First-principles data

crystal & symmetry & system & method & DFT-MD volume of the crystalline solid at 1300 K [A^3/atom] \\
\hline
LaZrSbO6 & P312, no. 149 & temperature: 1300, phases: crystal & r2SCAN & 14.81 \\